DFT results

According to LDA, tetragonal strontium rhodium gallium nitride (Sr2RhGaN) (space group #123) has a formation energy of -0.73 eV per atom.
According to MACE-MPA-0 (machine-learned potential), cubic Cr-Ir compound CrIr3 (space group #221) (under uniaxial strain of +2% in the [111] direction) has a volume of 14.2 Å³ per atom.